Simulation summary

Q: What does PBEsol+D3 give for Ca3PbF8 (Pm-3m)?
A: The C44 is 34.38 GPa, the Poisson's ratio (Hill) is 0.314, the aggregate compressional wave velocity V_P is 5.540 km s⁻¹, the transverse wave speed c_T in a polycrystalline solid is 2.883 km s⁻¹ and the Debye temperature (elastic) is 397.9 K.

Q: What does r²SCAN give for tetragonal BaRu₂Sb₂S (P4/mmm)?
A: The DOS near E_F (about ±0.2 eV) is 0.632 states/eV per atom, the spin polarization near the Fermi level is -11.71 % and the largest single-site spin moment (m_max) is 0.868 μB.

Task: estimate the GGA-PBEsol result for trigonal ordered CuIn₀.₇₅Ga₀.₂₅O₂ (P3̄m1) (-0.75% biaxial strain in the (0001) plane).
Answer: unit-cell parameter a 3.201 Å, c lattice constant 23.20 Å, mass density 6.424 g/cc, average nearest-neighbor distance 1.907 Å, smallest first-neighbour distance of copper 1.830 Å and maximum first-shell Cu–neighbour separation r_max 1.831 Å

Task: estimate the revPBE result for tetragonal La₂RhCuSb₄ (lanthanum rhodium copper antimonide) (P4̄m2).
Answer: formation energy from the elements -0.7 eV per atom

Task: estimate the rev-vdW-DF2 result for Ge2Ga2Se5 (P-3m1).
Answer: DOS near E_F (about ±0.2 eV) 0.180 states/eV per atom

Q: What does r²SCAN give for CuAu-I ordered In₀.₅Ga₀.₅As (P4̄m2)?
A: The minimum optical phonon frequency ω_min at the Γ point (imaginary modes negative) is 64.50 cm-1.

Task: estimate the r²SCAN result for tetragonal ZrTa₇C₈ (zirconium tantalum carbide) (I4/mmm) (remark: doubtful).
Answer: DOS near E_F (about ±0.4 eV) 0.278 states/eV per atom

Q: What does GGA-PBEsol give for cubic Sn₃AlN (tin aluminum nitride) (Pm3̄m)?
A: The volume per atom is 21 Å3/atom.

Task: estimate the GGA-PBEsol result for CdSiN2 (R3m).
Answer: volume per atom 12 Å3/atom

Q: What does GGA-PBE give for tetragonal EuSnO₂Cl₂ (P4mm)?
A: The net spin moment is 1.1 Bohr magnetons per atom.

Q: What does LDA give for MnGe4Se2Te3 (I4mm)?
A: The net spin moment is 0.5 Bohr magnetons per atom.

Q: What does GGA-PBE give for rhombohedral Cs₄PbCl₆ (cesium lead chloride) (R3̄c) (remark: doubtful)?
A: The reciprocal of the direction-averaged inverse hole effective mass is 4.980 m_0.